Computed values

Calculations on the reaction Si2H6(g) → SiH3* + SiH3* (dissociative adsorption) at two bonded surface atoms (bare Ge and bare Ge) on hydrogen-passivated germanium (110) surface outside the reaction site (in-plane supercell area 1.36 nm²) with r²SCAN+rVV10 yield a Si-Ge distance at the transition state (a bond that the reaction forms, shorter of two) of 2.57 Å, a Si-Ge distance at the transition state (a bond that the reaction forms, longer of two) of 2.60 Å, a Si-Si distance at the transition state (a bond that the reaction breaks) of 2.54 Å and a lower bound on the transition state's imaginary frequency of 179 cm-1.
With r²SCAN+rVV10, we obtain for the reaction SiHCl3(g) → SiHCl2* + Cl* (dissociative adsorption; SiHCl2 goes to the Ge atom and Cl to the Si atom) at the two atoms of one dimer (bare Si and bare Ge) on otherwise H-passivated Si(001)-2×1 surface (in-plane supercell area 2.36 nm²) a Si-Ge distance at the transition state (a bond that the reaction forms) of 3.01 Å, a Cl-Si distance at the transition state (a bond that the reaction forms) of 2.38 Å, a Si-Cl distance at the transition state (a bond that the reaction breaks) of 2.18 Å and a lower bound on the transition state's imaginary frequency of 85 cm-1.
Calculations on the reaction SiH2Cl2(g) → SiHCl2* + H* (dissociative adsorption) at the two atoms of one dimer (bare Ge and bare Ge) on Si0.75Ge0.25 (001) 2x1, clean, fully strained to Si, in-plane strain −1.0% (in-plane supercell area 2.36 nm²) with r²SCAN+rVV10 (remark: one random arrangement of the alloy) yield a Si-Ge distance at the transition state (a bond that the reaction forms) of 2.84 Å, a H-Ge distance at the transition state (a bond that the reaction forms) of 1.77 Å, a Si-H distance at the transition state (a bond that the reaction breaks) of 1.63 Å and a lower bound on the transition state's imaginary frequency of 157 cm-1.